{"compound": "Tl3SbI6", "space_group": "Fm-3m", "system": "at 6 GPa", "method": "PBE", "computed band gap [eV]": 0.00}
{"compound": "Bi2Se", "space_group": "I4_1/amd", "system": "+1% uniaxial strain along [001]", "method": "GFN1-xTB (tight binding)", "energy relative to the unstrained cell [meV/atom]": 0.787, "uniaxial stress, positive in tension [GPa]": 0.794}
{"compound": "CuMnSe2", "space_group": "R-3m", "method": "PBE", "net magnetic moment [μB/atom]": 1.00}
{"compound": "Ba3CoGaO6", "space_group": "R-3c", "method": "PBE+U", "formation energy [eV/atom]": -2.47}